## YHfIr₂ (space group No. 71)
GGA-PBEsol results
mean atomic volume: 18.1 Å³ per atom